First-principles data

ZrTiB4 [P6/mmm] by r²SCAN => net magnetic moment μ 0.00 μB per atom
Ge$_{3}$SiTa$_{2}$ [P3$_{1}$12] by r²SCAN => net magnetic moment μ 0.00 μB per atom
B$_{5}$GaMg$_{2}$Ti$_{2}$ [P-3m1] by r²SCAN => net magnetic moment μ 0.00 μB per atom
BaO$_{6}$PbTi$_{2}$ [I4mm] by r²SCAN => net magnetic moment μ 0.00 μB per atom
Ca$_{3}$Ga$_{2}$P$_{4}$ [Pnnm] by r²SCAN => net magnetic moment μ 0.00 μB per atom
BCTi$_{2}$ [C2/m] by LDA => net magnetic moment μ 0.00 μB per atom
Ag12Cd6Sn4MoSiTe12Se12 [C2] by r2SCAN+rVV10 (remark: the magnetic order is undecided) => net magnetic moment μ 0.04 μB per atom
B$_{2}$BiTa$_{2}$ [Pmmn] by r²SCAN => net magnetic moment μ 0.00 μB per atom
MgSi2B12 [Pbcm] by r²SCAN => net magnetic moment μ 0.00 μB per atom
AsHf$_{7}$O$_{16}$ [P1] by r²SCAN => net magnetic moment μ 0.00 μB per atom
GeB4O7 [P2/c] by r²SCAN => net magnetic moment μ 0.00 μB per atom
Ca$_{2}$O$_{24}$PdS$_{6}$Sn [R3] by HSEsol => net magnetic moment μ 0.00 μB per atom
InLiTe$_{2}$ [I-42d] by HSE06+D3 => net magnetic moment μ 0.00 μB per atom
Gd$_{3}$O$_{6}$Ti [Ia-3] by r²SCAN (remark: the magnetic order is undecided) => net magnetic moment μ 0.60 μB per atom
GeHf$_{3}$N$_{2}$ [P6$_{3}$/mmc] by r2SCAN+rVV10 => net magnetic moment μ 0.00 μB per atom
Tl4CaU3O12 [Im-3m] by r²SCAN => net magnetic moment μ 0.00 μB per atom